HfAlLaOxNy glass (Hf:Al:La = 50:25:25, O:N = 89:11)
functional: r2SCAN+rVV10
remark: a learned potential made the glass
electronic dielectric constant εel: 4.28
εs: 20.5